Computed values

Crystal & Symmetry & Case & Functional & Remark & Result \\
\hline
ScCu2InO4 & C2/m & - & r2SCAN meta-GGA & doubtful & directionally averaged hole effective mass (harmonic mean) 3.559 m0 \\
Sn5MgO6 & P4mm & +2.25% biaxial strain in the (001) plane & r2SCAN+D3(BJ) & - & directionally averaged hole effective mass (harmonic mean) 1.493 m0; E(ε) − E(0) 9.539 meV atom⁻¹; average in-plane stress (σ_xx + σ_yy)/2 (tensile > 0) 3.965 GPa \\
rock salt lithium chloride & Fm-3m & ε_biax = +1% in the (001) plane & WC & doubtful & directionally averaged hole effective mass (harmonic mean) 1.111 m0 \\
Sr4Nb2O9 & P-3m1 & constrained to the Ba4Nb2O9 lattice & r2SCAN meta-GGA & doubtful & directionally averaged hole effective mass (harmonic mean) 2.037 m0 \\
Mg5Zn2O7 & I4/mmm & - & DFT (PBE) & - & directionally averaged hole effective mass (harmonic mean) 0.869 m0; Hill shear modulus 100.2 GPa; Young's modulus (Voigt–Reuss–Hill average) 247.8 GPa; elastic stiffness constant C11 304.3 GPa; elastic stiffness constant C12 56.83 GPa \\
titanium tetrabromide (TiBr4) & C2/c & ε_biax = -2.4% in the (001) plane & DFT (PBE) & - & directionally averaged hole effective mass (harmonic mean) 0.876 m0 \\
α-Ga2O3 & R-3c & -0.5% biaxial strain in the (11-20) plane & DFT (PBE) & doubtful & directionally averaged hole effective mass (harmonic mean) 1.397 m0 \\
InGaO3 & R3c & - & DFT-LDA & - & directionally averaged hole effective mass (harmonic mean) 1.488 m0 \\
hexagonal gadolinium chloride & - & ε_[0001] = +1%, uniaxial & DFT (PBEsol) & doubtful & directionally averaged hole effective mass (harmonic mean) 1.850 m0 \\
GeHf3O8 & P312 & - & SCAN & doubtful & directionally averaged hole effective mass (harmonic mean) 2.904 m0 \\
PbZrTa2Se8 & Cm & - & r2SCAN meta-GGA & doubtful: the gap is so narrow that the bands may be inverted & directionally averaged hole effective mass (harmonic mean) 1.006 m0 \\
Hf2Zr2S3Se5 & P3m1 & ε_biax = +1% in the (0001) plane & r2SCAN meta-GGA & - & directionally averaged hole effective mass (harmonic mean) 0.292 m0 \\
Bi2Sb2Se3STe2 & Cm & - & PBE+D3(BJ) & doubtful & directionally averaged hole effective mass (harmonic mean) 0.161 m0 \\
Y2GaVO7 & Cm & -2.25% [010] uniaxial strain, lateral dimensions fixed & DFT (PBEsol) & doubtful & directionally averaged hole effective mass (harmonic mean) 4.044 m0 \\
HfGeO4 & Cmmm & - & DFT (PBEsol) & - & directionally averaged hole effective mass (harmonic mean) 1.659 m0; Hill shear modulus 115.8 GPa; Young's modulus (Voigt–Reuss–Hill average) 297.1 GPa; polycrystalline Poisson's ratio ν (Hill average) 0.283; polycrystalline P-wave velocity 6.922 km/s \\
Al4Sb3P & P-43m & +3% [111] uniaxial strain, lateral dimensions fixed & DFT (PBEsol) & - & directionally averaged hole effective mass (harmonic mean) 0.182 m0; E(ε) − E(0) 8.237 meV atom⁻¹; uniaxial normal stress (compression negative) 3.267 GPa \\
ZrHf3O8 & C2/m & at 6 GPa & DFT (PBE) & - & directionally averaged hole effective mass (harmonic mean) 1.931 m0 \\
Sn3GeSi2N8 & Pm & -0.75% biaxial strain in the (100) plane & r2SCAN meta-GGA & doubtful & directionally averaged hole effective mass (harmonic mean) 1.577 m0 \\
Rb5PCl2 & P4/mmm & - & PBE+D3 & - & directionally averaged hole effective mass (harmonic mean) 1.942 m0 \\
Pb4Nb2O9 & P-3m1 & at 8 GPa & SCAN & - & directionally averaged hole effective mass (harmonic mean) 1.635 m0 \\
Li2AgCl3 & Immm & (100)-plane biaxial strain: +2.4%, cell clamped out of plane & PW91 & doubtful & directionally averaged hole effective mass (harmonic mean) 1.376 m0 \\
Cs2Se3 & Cmc21 & - & r2SCAN meta-GGA & - & directionally averaged hole effective mass (harmonic mean) 2.455 m0 \\
SnSi7C8 & Cm & +1.5% [001]/[010] shear strain & DFT (PBEsol) & - & directionally averaged hole effective mass (harmonic mean) 0.688 m0; E(ε) − E(0) 1.277 meV atom⁻¹; σ_shear 2.493 GPa \\
Ga3AlN4 & P3m1 & ε_biax = +1% in the (10-10) plane & BLYP+D3 & - & directionally averaged hole effective mass (harmonic mean) 0.509 m0 \\
As3N5 & Imm2 & ε_biax = +1.2% in the (100) plane & r2SCAN+rVV10 & - & directionally averaged hole effective mass (harmonic mean) 1.373 m0; E(ε) − E(0) 1.497 meV atom⁻¹; average in-plane stress (σ_xx + σ_yy)/2 (tensile > 0) 2.166 GPa \\
lithium scandate (LiScO2) & R-3m & - & DFT (PBEsol) & doubtful & directionally averaged hole effective mass (harmonic mean) 1.516 m0 \\
MgCd2ZnS4 & P3m1 & +1.6% uniaxial strain along [11-20], other dimensions held & mBJ & - & directionally averaged hole effective mass (harmonic mean) 0.809 m0 \\
CsLiPb2Br6 & P4/mmm & - & DFT (PBEsol) & - & directionally averaged hole effective mass (harmonic mean) 0.152 m0 \\
MgCdZn4O6 & Cm & - & r2SCAN meta-GGA & - & directionally averaged hole effective mass (harmonic mean) 0.624 m0 \\
Cu3In2GaO6 & C2/m & - & DFT (PBEsol) & doubtful & directionally averaged hole effective mass (harmonic mean) 2.793 m0 \\
SrCaNCl & R3m & - & r2SCAN meta-GGA & doubtful & directionally averaged hole effective mass (harmonic mean) 2.874 m0 \\
CaPbSn2O6 & Pmm2 & - & DFT (PBEsol) & doubtful & directionally averaged hole effective mass (harmonic mean) 1.984 m0 \\